At the r²SCAN level, Rh$_6$NaSi$_4$ [P-6m2, no. 187] shows a reflectance (450 nm) of 51 %, a reflectance (550 nm) of 51 %, a reflectance (633 nm) of 51 % and a reflectance (650 nm) of 52 %.
According to r2SCAN+rVV10, La6As3P2Te [C2/m] has a reflectance (450 nm) of 32 %, a reflectance (550 nm) of 31 %, a reflectance (633 nm) of 33 % and a reflectance (650 nm) of 33 %.
According to r²SCAN, Ir$_4$MgSr$_2$Sb$_3$ [P-4m2, no. 115] has a reflectance (450 nm) of 44 %, a reflectance (550 nm) of 55 %, a reflectance (633 nm) of 50 % and a reflectance (650 nm) of 51 %.
At the r²SCAN level, Ca4Rh7Sb6 [Im-3m] shows a reflectance (450 nm) of 52 %, a reflectance (550 nm) of 55 %, a reflectance (633 nm) of 54 % and a reflectance (650 nm) of 55 %.
At the r²SCAN level, Y2FeIr4B4 [Fmmm] shows a reflectance (450 nm) of 48 %, a reflectance (550 nm) of 50 %, a reflectance (633 nm) of 53 % and a reflectance (650 nm) of 53 %.
According to r²SCAN, InAgPdRh [F-43m, no. 216] has a reflectance (450 nm) of 52 %, a reflectance (550 nm) of 54 %, a reflectance (633 nm) of 56 % and a reflectance (650 nm) of 56 %.
According to r2SCAN+rVV10, TiNd$_3$Sb$_5$ [P6$_3$/mcm, no. 193] has a reflectance (450 nm) of 49 %, a reflectance (550 nm) of 50 %, a reflectance (633 nm) of 54 % and a reflectance (650 nm) of 53 %.
At the r²SCAN level, Sr3MgAl8 [R3m] shows a reflectance (450 nm) of 63 %, a reflectance (550 nm) of 63 %, a reflectance (633 nm) of 64 % and a reflectance (650 nm) of 65 %.
According to r²SCAN, Rh2HfGe [I4/mmm] has a reflectance (450 nm) of 54 %, a reflectance (550 nm) of 54 %, a reflectance (633 nm) of 55 % and a reflectance (650 nm) of 55 %.
According to r²SCAN, GaPd$_6$Fe [P4/mmm, no. 123] has a reflectance (450 nm) of 64 %, a reflectance (550 nm) of 66 %, a reflectance (633 nm) of 66 % and a reflectance (650 nm) of 66 %.
At the r²SCAN level, TaInS$_2$ [P6$_3$/mmc, no. 194] shows a reflectance (450 nm) of 28 %, a reflectance (550 nm) of 33 %, a reflectance (633 nm) of 40 % and a reflectance (650 nm) of 37 %.
According to r²SCAN, ordered LaNi$_2$Sb$_{1.5}$P$_{0.5}$ [P-4m2, no. 115] has a reflectance (450 nm) of 42 %, a reflectance (550 nm) of 48 %, a reflectance (633 nm) of 49 % and a reflectance (650 nm) of 48 %.
At the r²SCAN level, Sn$_3$GaPd$_{12}$ [P4/mmm, no. 123] shows a reflectance (450 nm) of 63 %, a reflectance (550 nm) of 66 %, a reflectance (633 nm) of 67 % and a reflectance (650 nm) of 67 %.
According to r²SCAN, MgLa$_3$N$_3$ [P4/mmm, no. 123] has a reflectance (450 nm) of 20 %, a reflectance (550 nm) of 24 %, a reflectance (633 nm) of 26 % and a reflectance (650 nm) of 25 %.
According to r²SCAN, Pd$_3$NiGe$_4$ [Pm, no. 6] has a reflectance (450 nm) of 54 %, a reflectance (550 nm) of 56 %, a reflectance (633 nm) of 55 % and a reflectance (650 nm) of 55 %.
According to r²SCAN, IrCo$_2$Nb$_2$ [P4/mbm, no. 127] has a reflectance (450 nm) of 57 %, a reflectance (550 nm) of 55 %, a reflectance (633 nm) of 56 % and a reflectance (650 nm) of 57 %.
At the r²SCAN level, Ir$_6$RuHf [P4/mmm, no. 123] shows a reflectance (450 nm) of 63 %, a reflectance (550 nm) of 66 %, a reflectance (633 nm) of 66 % and a reflectance (650 nm) of 66 %.
According to r²SCAN, BaIr2Sb2 [P21/m] has a reflectance (450 nm) of 37 %, a reflectance (550 nm) of 47 %, a reflectance (633 nm) of 52 % and a reflectance (650 nm) of 53 %.
According to r²SCAN, Ga$_2$RuY [P2$_1$/m, no. 11] has a reflectance (450 nm) of 47 %, a reflectance (550 nm) of 51 %, a reflectance (633 nm) of 53 % and a reflectance (650 nm) of 53 %.
According to r²SCAN, Sn$_4$NiY [Cmmm, no. 65] has a reflectance (450 nm) of 56 %, a reflectance (550 nm) of 59 %, a reflectance (633 nm) of 62 % and a reflectance (650 nm) of 62 %.
According to r²SCAN, Ba2Zn5Ga3 [P-4m2] has a reflectance (450 nm) of 57 %, a reflectance (550 nm) of 57 %, a reflectance (633 nm) of 59 % and a reflectance (650 nm) of 60 %.
According to r²SCAN, Ga$_2$PdNi$_3$La$_2$ [P3m1, no. 156] has a reflectance (450 nm) of 49 %, a reflectance (550 nm) of 55 %, a reflectance (633 nm) of 54 % and a reflectance (650 nm) of 52 %.
According to r2SCAN+rVV10, beta-Sb$_2$Te$_3$ has a reflectance (450 nm) of 82 %, a reflectance (550 nm) of 80 %, a reflectance (633 nm) of 78 % and a reflectance (650 nm) of 78 %.
At the r²SCAN level, ZrPd7Sb2 [I4/mmm] shows a reflectance (450 nm) of 58 %, a reflectance (550 nm) of 61 %, a reflectance (633 nm) of 61 % and a reflectance (650 nm) of 61 %.
At the r²SCAN level, GaCr$_3$ [Fm-3m, no. 225] shows a reflectance (450 nm) of 50 %, a reflectance (550 nm) of 43 %, a reflectance (633 nm) of 45 % and a reflectance (650 nm) of 45 %.
At the r²SCAN level, CuSc$_2$Si$_3$ [Fmmm, no. 69] shows a reflectance (450 nm) of 48 %, a reflectance (550 nm) of 54 %, a reflectance (633 nm) of 56 % and a reflectance (650 nm) of 55 %.
At the r²SCAN level, Ga$_3$IrRh$_2$Ti$_3$ [P-62m, no. 189] shows a reflectance (450 nm) of 47 %, a reflectance (550 nm) of 53 %, a reflectance (633 nm) of 50 % and a reflectance (650 nm) of 50 %.
According to r²SCAN, SnGa$_3$Pd$_4$Sr$_2$ [P-4m2, no. 115] has a reflectance (450 nm) of 53 %, a reflectance (550 nm) of 70 %, a reflectance (633 nm) of 75 % and a reflectance (650 nm) of 76 %.
According to r²SCAN, AgY$_2$O$_2$ [I4/mmm, no. 139] has a reflectance (450 nm) of 28 %, a reflectance (550 nm) of 21 %, a reflectance (633 nm) of 33 % and a reflectance (650 nm) of 39 %.
According to r²SCAN, AlMoB$_4$ [Immm, no. 71] has a reflectance (450 nm) of 37 %, a reflectance (550 nm) of 39 %, a reflectance (633 nm) of 38 % and a reflectance (650 nm) of 39 %.
According to r²SCAN, LaMgN3 [P-1] has a reflectance (450 nm) of 24 %, a reflectance (550 nm) of 16 %, a reflectance (633 nm) of 17 % and a reflectance (650 nm) of 21 %.
According to r²SCAN, Bi$_2$CoHf$_6$ [P-62m, no. 189] has a reflectance (450 nm) of 47 %, a reflectance (550 nm) of 49 %, a reflectance (633 nm) of 52 % and a reflectance (650 nm) of 54 %.